LDA gives rutile TiO2 with 4 Ce for Ti in 8 formula units (one quasi-random cell, stress-free, space group P1, the ideal rutile cell's axes a ≤ b) (remark: the same calculation in r2SCAN+rVV10 missed its lab check; the rutile cell is partly reconstructed; the cell is polar, so this may be a frozen ferroelectric's response; undoped rutile TiO2 comes out much too soft) a soft-mode share of the ionic permittivity along c of 0.18.

r²SCAN+rVV10 gives perovskite SrTiO3 with 3 Ca for Sr in 8 formula units (one quasi-random cell, stress-free, space group Pm, pseudocubic axes a ≤ b ≤ c) (remark: this method missed its lab check; the perovskite cell's tilts and polarity may come from its cation order; the cell is polar, so this may be a frozen ferroelectric's response; omits the quantum motion that keeps real SrTiO3 non-polar) a soft-mode share of the ionic permittivity along c of 0.13.